Computed values

Q: What does B2GP-PLYP-D3(BJ)//ωB97X-D3(BJ) give for the gas-phase dissociative ionization e⁻ + GaMe2(AsH3) → GaMe(AsH3) + CH3⁺ + 2 e⁻ (remark: not checked against measurements)?
A: The thermodynamic threshold energy at 0 K is 11.26 eV.